{"formula": "In2AlSb3", "sg": "Pmmn", "case": "neutral Al interstitial, 24-atom cell, from the pure elements", "xc": "TM", "remark": "doubtful: it includes the strain energy of another functional's geometry", "defect formation enthalpy ΔHf [eV]": 0.91}
{"formula": "Ru5Sc6Ge", "sg": "Immm", "case": "neutral Sc vacancy defect (v_Sc) (next to 2 Ge, 6 Ru and 6 Sc), 24-atom cell, chemical potentials of the pure elements", "xc": "GGA-PBEsol", "defect formation enthalpy ΔHf [eV]": 2.61}
{"formula": "Au8Pt4Ca", "sg": "C2/m", "case": "neutral Au-on-Pt antisite defect (Au_Pt), 26-atom cell, chemical potentials of the pure elements", "xc": "GGA-PBEsol", "defect formation enthalpy ΔHf [eV]": 0.09}
{"formula": "AlGa5Y", "sg": "P4/mmm", "case": "neutral native Ga interstitial (Ga_i), 28-atom cell, chemical potentials of the pure elements", "xc": "HSE", "remark": "doubtful: it includes the strain energy of another functional's geometry", "defect formation enthalpy ΔHf [eV]": 0.01}
{"formula": "Bi4ZnMgCa2", "sg": "I-4m2", "case": "neutral Zn-on-Bi antisite defect (Zn_Bi) (4-fold site), 32-atom cell, chemical potentials of the pure elements", "xc": "r²SCAN", "defect formation enthalpy ΔHf [eV]": 1.88}
{"formula": "RuPtNi2Al4", "sg": "P4mm", "case": "neutral Al vacancy (next to 6 Al, 4 Ni and 4 Pt), 32-atom cell, from the pure elements", "xc": "r2SCAN+rVV10", "defect formation enthalpy ΔHf [eV]": 1.99}
{"formula": "Pd2Sc3", "sg": "R-3", "case": "neutral Pd vacancy defect (v_Pd), Sc-rich limit, 30-atom supercell", "xc": "r2SCAN+D3(BJ)-ATM+SOC", "remark": "doubtful: it includes the strain energy of another functional's geometry", "defect formation enthalpy ΔHf [eV]": 0.57}
{"formula": "ZrHf6CN6", "sg": "R3m", "case": "neutral Hf vacancy defect (v_Hf) (site 3 of 6), 42-atom cell, chemical potentials of the pure elements", "xc": "PET-OMAD-S (machine-learned potential)", "defect formation enthalpy ΔHf [eV]": 2.85}
{"formula": "Al2Ga3In3Sb8", "sg": "Cm", "case": "neutral Sb vacancy defect (v_Sb) (next to 4 Ga), 48-atom cell, chemical potentials of the pure elements", "xc": "HSE", "remark": "doubtful: it includes the strain energy of another functional's geometry", "defect formation enthalpy ΔHf [eV]": 3.72}
{"formula": "Zr5Hf2C3N4", "sg": "Cm", "case": "neutral N vacancy defect (v_N) (site 4 of 4), 42-atom cell, chemical potentials of the pure elements", "xc": "PET-OMat-S (machine-learned potential)", "defect formation enthalpy ΔHf [eV]": 3.16}
{"formula": "Al3Cu7Ca2", "sg": "P2/m", "case": "neutral Al-on-Cu antisite defect (Al_Cu) (site 1 of 5), 24-atom cell, chemical potentials of the pure elements", "xc": "GGA-PBEsol", "defect formation enthalpy ΔHf [eV]": -0.40}
{"formula": "Al3GaN3P", "sg": "Amm2", "case": "neutral Al-on-Ga antisite defect (Al_Ga), 64-atom cell, chemical potentials of the pure elements", "xc": "BLYP", "remark": "doubtful: it includes the strain energy of another functional's geometry", "defect formation enthalpy ΔHf [eV]": -1.77}
{"formula": "Ru2TaTi", "sg": "Cmmm", "case": "neutral Ta vacancy defect (v_Ta) (next to 8 Ru, 4 Ta and 2 Ti), 24-atom cell, chemical potentials of the pure elements", "xc": "r²SCAN", "defect formation enthalpy ΔHf [eV]": 1.17}
{"formula": "Al4Y4O11", "sg": "Pm", "case": "neutral native Al interstitial (Al_i), 38-atom cell, chemical potentials of the pure elements", "xc": "PET-OMat-S (machine-learned potential)", "defect formation enthalpy ΔHf [eV]": 6.43}
{"formula": "Ga3Sc9O2", "sg": "P-3m1", "case": "neutral Sc vacancy defect (v_Sc) (13-fold site), 28-atom cell, chemical potentials of the pure elements", "xc": "HSE", "remark": "doubtful: it includes the strain energy of another functional's geometry", "defect formation enthalpy ΔHf [eV]": 0.72}
{"formula": "Ti4Nb4Zn", "sg": "I4/mmm", "case": "neutral Zn-on-Nb antisite, 27-atom cell, from the pure elements", "xc": "r2SCAN+D3(BJ)", "defect formation enthalpy ΔHf [eV]": -0.11}
{"formula": "InGaAl3Sb5", "sg": "Imm2", "case": "neutral In-on-Al antisite (site 3 of 3), 50-atom cell, from the pure elements", "xc": "GGA-PBEsol", "defect formation enthalpy ΔHf [eV]": 0.13}
{"formula": "Ga4Al4As7Sb", "sg": "Cm", "case": "neutral As vacancy (site 3 of 7), 32-atom cell, from the pure elements", "xc": "SCAN+rVV10", "remark": "doubtful: it includes the strain energy of another functional's geometry", "defect formation enthalpy ΔHf [eV]": 4.00}
{"formula": "IrSc6Sb2", "sg": "P31m", "case": "neutral Sc vacancy defect (v_Sc) (12-fold site), 27-atom cell, chemical potentials of the pure elements", "xc": "rev-vdW-DF2", "remark": "doubtful: it includes the strain energy of another functional's geometry", "defect formation enthalpy ΔHf [eV]": 1.96}
{"formula": "Ti3AsN", "sg": "Cmcm", "case": "neutral As vacancy defect (v_As), 30-atom cell, chemical potentials of the pure elements", "xc": "GGA-PBEsol", "defect formation enthalpy ΔHf [eV]": 3.63}
{"formula": "WMoS4", "sg": "P-6m2", "case": "neutral H interstitial, 24-atom cell, from the pure elements", "xc": "DFT-LDA", "remark": "doubtful: it includes the strain energy of another functional's geometry", "defect formation enthalpy ΔHf [eV]": 1.30}
{"formula": "InYSe3", "sg": "P3m1", "case": "neutral In vacancy defect (v_In), 35-atom cell, chemical potentials of the pure elements", "xc": "SevenNet-0 (machine-learned potential)", "remark": "doubtful: it includes the strain energy of another functional's geometry", "defect formation enthalpy ΔHf [eV]": 2.49}
{"formula": "Al2Cu5V", "sg": "Pmmm", "case": "neutral Cu vacancy defect (Va_Cu) (next to 4 Al, 2 Cu and 2 V), 32-atom cell, chemical potentials of the pure elements", "xc": "r2SCAN+rVV10", "defect formation enthalpy ΔHf [eV]": 0.93}
{"formula": "MgPt6Bi", "sg": "P4/mmm", "case": "neutral Pt vacancy (next to 4 Mg and 8 Pt), 32-atom cell, from the pure elements", "xc": "r²SCAN", "defect formation enthalpy ΔHf [eV]": 1.75}
{"formula": "Pd4Zr3Ge2Si2", "sg": "C2/m", "case": "neutral Pd-on-Ge antisite defect (Pd_Ge), 33-atom cell, chemical potentials of the pure elements", "xc": "GGA-PBEsol", "defect formation enthalpy ΔHf [eV]": 1.27}
{"formula": "Mo3SnS5Se3", "sg": "P3m1", "case": "neutral Se-on-Mo antisite (next to 6 S), 36-atom cell, from the pure elements", "xc": "r2SCAN+D3(BJ)", "defect formation enthalpy ΔHf [eV]": 5.13}
{"formula": "Cd5Mg3Te8", "sg": "Pm", "case": "neutral Mg vacancy defect (v_Mg) (site 1 of 3), 32-atom cell, chemical potentials of the pure elements", "xc": "r²SCAN", "defect formation enthalpy ΔHf [eV]": 4.13}
{"formula": "hexagonal LaH3O3", "case": "neutral Li interstitial defect (Li_i), 28-atom cell, chemical potentials of the pure elements", "xc": "HSE", "defect formation enthalpy ΔHf [eV]": 0.85}
{"formula": "Pd9TaMg2", "sg": "P4/mmm", "case": "neutral Pd vacancy defect (v_Pd) (site 3 of 4), 24-atom cell, chemical potentials of the pure elements", "xc": "HSE", "remark": "doubtful: it includes the strain energy of another functional's geometry", "defect formation enthalpy ΔHf [eV]": 1.59}
{"formula": "Sn7Ge5Si4", "sg": "P1", "case": "neutral Sn-on-Ge antisite (next to 1 Ge and 3 Sn), 32-atom cell, from the pure elements", "xc": "HSE", "remark": "doubtful: it includes the strain energy of another functional's geometry", "defect formation enthalpy ΔHf [eV]": 0.18}
{"formula": "Al3Co4Fe", "sg": "P4/mmm", "case": "neutral Fe-on-Al antisite defect (Fe_Al) (site 1 of 2), 32-atom cell, chemical potentials of the pure elements", "xc": "MACE-MPA-0 (machine-learned potential)", "defect formation enthalpy ΔHf [eV]": 1.30}
{"formula": "Ir3RhSi4", "sg": "Pm", "case": "neutral Si vacancy (site 3 of 4), 32-atom cell, from the pure elements", "xc": "GGA-PBEsol", "defect formation enthalpy ΔHf [eV]": 3.56}